{"formula": "a-SiO2 (4.1 OH/nm²)", "case": "reaction O-H* + RuO4 → O-RuO3(OH)* at a full inhibitor layer of 1,3-dimethylimidazol-2-ylidene (bound by IMe + H* → C5H9N2*; 0.7 per nm²), 1.45 nm² cell", "xc": "r2SCAN+rVV10", "remark": "not checked against measurements; one patch of a glass that a learned potential made; the slab has a lower form", "transition-state energy relative to the separated reactants [eV]": 0.78, "activation energy from the adsorbed state [eV]": 1.47, "change in transition-state energy due to the inhibitor (inhibited − uninhibited, most favorable site on each) [eV]": 0.15, "ΔE, separated reactants → adsorbed products [eV]": 0.43}
{"formula": "Ru (0001), bare", "case": "reaction Hf(NMe2)4 → C8H23HfN4* + H* (by C-H scission; Hf(NMe2)4 = tetrakis(dimethylamido)hafnium) at a full inhibitor layer of 1,3-dimethylimidazol-2-ylidene (bound by IMe → C5H7N2* + ½ H2; 3.8 per nm²), less one molecule per cell,, 1.57 nm² cell", "xc": "rev-vdW-DF2//r2SCAN+rVV10", "remark": "not checked against measurements", "transition-state energy relative to the separated reactants [eV]": 0.53, "activation energy from the adsorbed state [eV]": 1.39, "change in transition-state energy due to the inhibitor (inhibited − uninhibited, most favorable site on each) [eV]": 3.37, "ΔE, separated reactants → adsorbed products [eV]": -0.38}
{"formula": "a-Al2O3 (7.2 OH/nm²)", "case": "reaction OH* + pyrrole → NC4H4* + H2O, 1.11 nm² cell", "xc": "HSE06-D3(BJ)//r2SCAN+rVV10", "remark": "r2SCAN+rVV10 missed its lab check on barriers; one patch of a glass that a learned potential made; other bonds change too; the slab has a lower form", "transition-state energy relative to the separated reactants [eV]": -0.01}